At the r²SCAN+rVV10 level, HfO2 in the monoclinic P21/c phase, anion-doped with Se on 1.56% of anion sites (stress-free, Hf32O63Se cell) shows an average Bader charge per Hf atom of 2.71 e, an average Bader charge per O atom of -1.36 e and an average Bader charge per Se atom of -1.05 e.
At the r²SCAN ΔSCF level, H_i–Si_B in zinc blende boron monoarsenide (charge 0, atom: Si with 1 H at 1.52 Å and 4 As at 2.27 to 2.43 Å, part of the defect) (remark: such values missed their lab check; one k-point can split like atoms by about 0.3 eV; the frozen core may make Si's shifts 10 to 20% too large) shows a Si 2p core-level shift with respect to Si_B in the +1 charge state of -1.04 eV, an initial-state term of ΔE_B(Si 2p) (reference: Si on the B site, defect charge +1) of -1.11 eV and a final-state contribution to the Si 2p core-level shift relative to Si on the B site in charge state +1 of 0.07 eV.
At the HSE06 on r²SCAN geometries level, an In atom (bonded to 5 O; 2.76 Å from the defect) at an O vacancy holding two H (charge +2; as one H on metal and a hydroxyl; the missing O was bonded to 3 In and 1 Zn; nearest metals Zn at 1.8 Å, In at 2.2 Å, In at 2.3 Å, In at 2.8 Å and In at 3.0 Å) in amorphous In-Zn mixed oxide with a molar In-to-Zn ratio of 1:1 (remark: such values missed their lab check, which had only other elements; a learned potential made the glass) shows a quadrupole coupling constant C_Q of ¹¹⁵In of 223 MHz.
According to PBEsol ΔSCF on r²SCAN+rVV10 geometries, a C atom (in C6H19N3Si; bonded to 3 H and N; one of 6 alike) of reacted SiH(NMe2)3 (rearranged) on Ir(111)-(2×2) with 0.25 ML of O in fcc sites (coverage 0.98 per nm²) (remark: not checked against measurements; other products may be lower) has a ΔBE(C 1s) vs. C bonded to 3 H and N in SiH(NMe2)3(g) (adsorbate-free surface work function added) of 0.15 eV.
At the r²SCAN with semicore states level, an O atom (bonded to 4 In at 2.08 to 2.43 Å) in amorphous In2O3 (a-In2O3) (defect-free, quenched sample 6) (remark: such values missed their lab check; a learned potential made the glass) shows a ¹⁷O quadrupolar coupling constant C_Q of 3.42 MHz.
At the r²SCAN with semicore states level, an O atom (bonded to 1 Ga and 3 Zn at 1.84 to 2.35 Å) in amorphous In-Ga-Zn oxide (In:Ga:Zn = 1:3:6) (defect-free, quenched sample 5) (remark: such values missed their lab check; a learned potential made the glass; the sign means little, as η is near 1) shows a ¹⁷O quadrupolar coupling constant C_Q of -2.65 MHz.
At the rev-vdW-DF2 level, subsurface N interstitial at the Si-terminated NbSi2(10-12) surface (the most weakly bound atom of an adsorbed layer of 9.8 N atoms/nm² (10 per cell), with the others left on the surface, most stable site 2.15 to 4.3 Å deep) (remark: the layer reconstructs the surface, and other reconstructions may be lower) shows a h_N above the clean-surface top atomic plane of -2.54 Å, a r(N–nearest Si) of 1.73 Å, a r(N–nearest Nb) of 2.12 Å, a minimum separation between this N and the remaining N adatoms of 3.18 Å and a Bader charge on N of -2.10 e.
According to LAK on r²SCAN geometries, a Ga atom (bonded to 4 O; to 5 O without the defect; 2.30 Å from the defect) at an O vacancy with one H 4.3 Å away (charge +1; as H on metal; the missing O was bonded to 1 In and 2 Ga; the metals nearest to the vacant site are Ga at 1.9 Å, In at 2.0 Å, Ga at 2.3 Å, In at 2.9 Å and Ga at 3.5 Å) in amorphous In-Ga oxide (In:Ga = 1:2) (remark: such values missed their lab check; a learned potential made the glass) has a ⁷¹Ga C_Q of 29.5 MHz.
According to DD-PBE0 on HSE06 geometries, Cu_i–Zr_Hf in m-hafnium dioxide (charge 0, spin 1/2, about C1 symmetry, nucleus: Zr with 7 O at 2.10 to 2.32 Å and 1 Cu at 2.55 Å, part of the defect and with the most spin) (remark: this charge is never the stable one) has a N↑ − N↓ in the atom's Voronoi cell of 0.252 electrons.
According to r²SCAN, Li_Al–B_Al in 2H-aluminium nitride (charge -2, C1 symmetry, atom: the defect's B, with 4 N as neighbours) has a highest single-atom vibrational wavenumber with all other atoms frozen of 734 cm⁻¹, a single-atom vibrational frequency along the axis of intermediate stiffness with all other atoms frozen of 573 cm⁻¹ and a lowest principal Einstein frequency of the atom with the rest of the lattice held fixed of 524 cm⁻¹.
At the HSE06 (partly with r²SCAN force constants) + T-matrix and Boltzmann transport level, La on Ga's site in wurtzite GaN (P63mc) (charge +1, 1 unpaired electron, no free-carrier scattering, 1e20 defects/cm³, averaged over directions) (remark: the same calculation in r2SCAN missed its lab check on dopants that give free carriers; the defect's scattering is probably a little low; leaves out scattering by the defect's spin or reorientation; rough, as its electronic state depends on the k-points) shows a reduction in lattice thermal conductivity at room temperature of 69 % and an extra thermal resistivity at room temperature of 9.3 m K/kW.
At the r²SCAN level, a Zn atom (with a share of the trapped electrons; neighbours O at 2.03, 2.04 and 2.13 Å; nearest metal Zn at 2.61 Å; 2.01 Å from the defect) at an O vacancy holding one H (charge -1; as H on metal; the missing O was bonded to 4 Zn; nearest metals Zn at 1.9 Å, Zn at 2.0 Å, Zn at 2.1 Å, Zn at 2.2 Å and Zn at 3.4 Å) in amorphous Ga-Zn mixed oxide with a molar Ga-to-Zn ratio of 1:5 (remark: not checked against measurements; a learned potential made the glass; it may ionize in a larger cell; metals trap two of the electrons, and in HSE06 such forms are almost never as stable as charge +1; without the cell's charged background, about 0.2 eV higher per unit of positive charge; with the core hole its sign may differ) shows an initial-state Zn 1s core-level binding energy shift relative to the Zn average in the defect-free film of 0.39 eV and an initial-state zinc 1s core-electron binding energy minus that of the same atom without the defect of 0.46 eV.
At the harmonic transition-state theory on r²SCAN+rVV10//rev-vdW-DF2 level, the elementary step CH2NH2* + * → CHNH2* + H* on Ni2Al3(10-11) with Al termination (remark: the same calculation in rev-vdW-DF2 missed its lab check on barriers) shows a log10 k_fwd (s⁻¹) at 200 °C of -3.1, a log10 k_fwd (s⁻¹) at 300 °C of -0.1, a log10 k_fwd (s⁻¹) at 400 °C of 2.0 and a log10 of the reverse rate constant in s⁻¹ at 300 °C, per site at unit coverages of 2.9.
According to PBE0-D3(BJ)//ωB97X-D3(BJ), an intermediate of the gas-phase ligand exchange Rh(MeCp)(chd) + Al(CH3)3 → Rh(CH3)(chd) + Al(MeCp)(CH3)2 (singlet, with both the old and the new bonds; chd: 1,3-cyclohexadiene) (remark: not checked against measurements) has a ΔH_298 with respect to the isolated reactants of 21.9 kJ/mol.
According to r²SCAN-D4/SMD//B3LYP-D4, cleavage of Si-O in Si(OSiH3)2(OH)-OH by OH⁻ in water, Si(OSiH3)2(OH)-OH being a cluster model of SiO2 (3 further explicit waters, etchant at 1 mol/L, associative path) (remark: this method missed its lab check) has a Gibbs free energy of the reactant complex relative to the separated reactants at 25 °C of -20.3 kJ/mol, a relative Gibbs energy of TS1 (Si-O bond forming and H transfer, 25 °C, separated reactants taken as zero) of 38.1 kJ/mol, a ΔG(separated reactants → intermediate adduct) at 25 °C of 7.5 kJ/mol, a G(TS2) − G(separated reactants) for Si–O bond breaking with H transfer at 25 °C of 34.2 kJ/mol and a Gibbs free energy change from the separated reactants to the product complex at 25 °C of -17.6 kJ/mol.
At the optB88-vdW//rev-vdW-DF2 level, the reaction Ru(cymene)(chd)* → Ru(cymene)* + chd* on Ru(0001) precovered with 10.1 H per nm² (1.59 nm² cell, chd: 1,3-cyclohexadiene, cymene: p-cymene) (remark: the same calculation in rev-vdW-DF2 missed its lab check on clean surfaces' barriers; the layer rearranges into a higher form than its reference, and a lower one may exist; the search may have missed a lower arrangement of the layer; the path may rise further; only an estimate, as no saddle converged) shows a forward activation barrier from the adsorbed reactant of 1.25 eV.
At the r²SCAN level, C on O's site with added H near the interface of amorphous HfO2 on amorphous InGaZnO4 (0.9 Å into the amorphous InGaZnO4 from interface 1) (remark: one site in one model; includes a wider rearrangement of the stack; its depth differs with its charge; the passivant doesn't stay bonded at the defect; not checked against measurements) shows an E_bind of H (isolated-atom reference, positive = stable against loss of the atom), E_F at the amorphous InGaZnO4 VBM of 4.35 eV.
At the r²SCAN on r²SCAN+rVV10 geometries level, a Cl atom (in Cl5Mo; bonded to Mo; accepting an H bond from O; one of 5 alike) of reacted MoCl5 (turned into Cl5HMoO (with OH from the slab, with no bond to the surface)) on hydroxylated α-Al2O3(0001) surface with 15.3 bridging OH groups per nm² (coverage 0.73 per nm²) (remark: other products may be lower) shows a Cl Bader charge (ground state) of -0.53 e, a Bader charge of Cl with the core hole (hole charge included) of 0.06 e, a gain in QTAIM electron population of the adsorbate due to the core hole (exaggerates the charge transfer) of 0.19 and a spread of the Cl 2p3/2 initial-state shifts across like atoms (highest minus lowest) of 0.47 eV.
At the G0W0 from r²SCAN + r²SCAN+rVV10 relaxation energies level, Bi on Al's site in AlSb (F-43m) (remark: spin-orbit coupling matters here, and is left out; a charge may not be stable; not converged with the cell's size; not checked against measurements) shows a (2+/+) thermodynamic transition level above the valence band edge of 0.26 eV.
According to GGA-PBEsol, the band of the antisymmetric C-H stretch of CH2 bonded to C and O (mixed with the antisymmetric C-H stretch of CH3 bonded to C; one mode per cell) at the reacting site after the step O-H* + SiMe3(OEt) → O-SiMe2(OEt)* + CH4 on a-SiO2 with 4.1 surface OH sites per nm² (1.5 nm² cell) (remark: such values missed their lab check in r2SCAN+rVV10; one small patch, and a learned potential made the glass; the product may have lower forms) has a harmonic frequency ω of 2997 cm⁻¹.
At the r²SCAN on HSE06 geometries level, S_O–Cu_Zn in wurtzite zinc(II) oxide (#186) (charge 0, spin 1/2, about Cs symmetry, nucleus: O with 4 Zn at 1.96 to 1.98 Å, 5.33 Å from the atom with the most spin, mean of 2 alike) (remark: in a test radical the isotropic part was over 25% off the all-electron value) shows a ¹⁷O hyperfine coupling (A_xx + A_yy + A_zz)/3 of -3.87 MHz and an anisotropic part b of the ¹⁷O hyperfine interaction (A∥ = a_iso + 2b) of -1.17 MHz.
According to HSE06 on r²SCAN geometries, an Mn atom dissolved interstitially in amorphous Al2O3 (charge +2, Fermi level at mid-gap, mean over cells' lowest sites) (remark: not checked against measurements; a learned potential made the glass; the glass settled further in some cells) has a solution energy relative to a free Mn atom of -3.55 eV.
According to r²SCAN-D4/SMD//B3LYP-D4 with no outer waters, the aqueous conversion of [Ba(C3H3O4)(H2O)8]⁺ (capped square antiprismatic, singlet, ligand bound by 1 carboxyl O, protonated at carboxyl O) to [Ba(C3H3O4)(H2O)7]⁺ (dodecahedral, singlet, ligand bound by 1 carboxyl O, protonated at carboxyl O) (balanced by liquid water; ligand, in any protonation state: malonate) (remark: not checked against measurements) has a standard-state Gibbs free energy change (25 °C) of -5.7 kJ/mol.
At the PBEsol (partly with r²SCAN force constants) + T-matrix and Boltzmann transport level, Al_i in 4H-carborundum (#186) (4H polytype, charge +1, no free-carrier scattering, 1e20 defects/cm³) (remark: the same calculation in r2SCAN missed its lab check on dopants that give free carriers; the defect's scattering is probably a little low; from a small supercell, whose images affect the defect strongly) shows an average defect scattering rate of 2 THz phonons from the force-constant difference alone of 0.37 ns⁻¹, an average defect scattering rate of 3 THz phonons from the force-constant difference alone of 2.4 ns⁻¹, an average defect scattering rate of 4 THz phonons from the force-constant difference alone of 13 ns⁻¹, an average defect scattering rate of 6 THz phonons from the force-constant difference alone of 100 ns⁻¹, an average defect scattering rate of 8 THz phonons from the force-constant difference alone of 120 ns⁻¹ and an average defect scattering rate of 12 THz phonons from the force-constant difference alone of 180 ns⁻¹.